First-principles data

In2GaAs3 (space group No. 156), constrained to the In2GaP3 lattice / PET-OMat-S (machine-learned potential) / isotropic shear modulus μ (Hill approximation) 24.93 GPa / Young's modulus (Voigt–Reuss–Hill average) 68.29 GPa / C11 123.8 GPa / C12 69.80 GPa / C13 64.21 GPa / C33 140.8 GPa
ordered Ta0.5Nb0.5N (space group No. 174) / PET-MAD-S 1.6 (machine-learned potential) / isotropic shear modulus μ (Hill approximation) 167.1 GPa / Young's modulus (Voigt–Reuss–Hill average) 414.2 GPa / C11 466.9 GPa / C12 205.8 GPa / C13 115.0 GPa / C33 583.7 GPa
In3NP2 (space group No. 156) / PET-OMat-S (machine-learned potential) / isotropic shear modulus μ (Hill approximation) 31.94 GPa / Young's modulus (Voigt–Reuss–Hill average) 82.96 GPa / C11 112.5 GPa / C12 44.32 GPa / C13 41.71 GPa / C33 139.5 GPa
HfZn (space group No. 221) / PBEsol / isotropic shear modulus μ (Hill approximation) 52.13 GPa / Young's modulus (Voigt–Reuss–Hill average) 137.8 GPa / C11 160.4 GPa / C12 112.4 GPa / C44 87.10 GPa / Poisson's ratio (Voigt–Reuss–Hill average) 0.321
wurtzite indium monoarsenide (space group No. 186) / PET-OMat-S (machine-learned potential) / isotropic shear modulus μ (Hill approximation) 24.91 GPa / Young's modulus (Voigt–Reuss–Hill average) 63.61 GPa / C11 82.55 GPa / C12 35.03 GPa / C13 23.41 GPa / C33 98.27 GPa [experiment: InAs (F-43m): shear modulus 28 GPa, Young's modulus 74 GPa]
YSc2In2N5 (space group No. 160) / PET-MAD-S 1.6 (machine-learned potential) / isotropic shear modulus μ (Hill approximation) 109.4 GPa / Young's modulus (Voigt–Reuss–Hill average) 273.1 GPa / C11 356.1 GPa / C12 103.3 GPa / C13 87.08 GPa / C33 359.8 GPa
KZn4As3 (space group No. 123) / PBEsol / isotropic shear modulus μ (Hill approximation) 16.97 GPa / Young's modulus (Voigt–Reuss–Hill average) 44.09 GPa / C11 95.60 GPa / C12 15.75 GPa / C13 18.04 GPa / C33 48.50 GPa
Cu3Co3Ni4 (space group No. 99) / MACE-MPA-0 (machine-learned potential) / isotropic shear modulus μ (Hill approximation) 84.32 GPa / Young's modulus (Voigt–Reuss–Hill average) 218.1 GPa / C11 312.6 GPa / C12 75.46 GPa / C13 139.0 GPa / C33 252.8 GPa